Ti₄NbGe₃ (space group I4/mcm) / DFT (r2SCAN) / theoretical density 6.47 g/cm³ / E_hull (compound itself excluded from the hull) 40 meV/atom / atomisation energy per atom 5.27 eV atom⁻¹ / D(EF) 0.67 per eV per atom
HfZr₃ (space group P6̄m2) / DFT (r2SCAN) / theoretical density 8.19 g/cm³ / atomisation energy per atom 5.83 eV atom⁻¹ / D(EF) 0.868 per eV per atom
ErNi2Al3 (space group P6/mmm) / DFT (r2SCAN) / theoretical density 6.57 g/cm³ / E_hull (compound itself excluded from the hull) -9 meV/atom / D(EF) 0.35 per eV per atom
TiNbC (space group P3m1), treated as non-magnetic / DFT (r2SCAN) / theoretical density 6.25 g/cm³ / atomisation energy per atom 6.87 eV atom⁻¹ / D(EF) 1.089 per eV per atom
Ac2HgS4 (space group I-42d) / DFT (r2SCAN) / theoretical density 5.91 g/cm³ / E_hull (compound itself excluded from the hull) 81 meV/atom / atomisation energy per atom 4.56 eV atom⁻¹
Cd4Se3S (space group Pmm2) / r2SCAN+rVV10 / theoretical density 5.42 g/cm³ / E_hull (compound itself excluded from the hull) 4 meV/atom / atomisation energy per atom 2.80 eV atom⁻¹
Ni₄InSb (space group Cmcm) / DFT (r2SCAN) / theoretical density 9.30 g/cm³ / E_hull (compound itself excluded from the hull) 27 meV/atom / atomisation energy per atom 4.07 eV atom⁻¹ / D(EF) 0.55 per eV per atom
CaYIr4 (space group F-43m) / r2SCAN+rVV10 / theoretical density 14.10 g/cm³ / E_hull (compound itself excluded from the hull) -2 meV/atom / atomisation energy per atom 6.84 eV atom⁻¹ / D(EF) 0.89 per eV per atom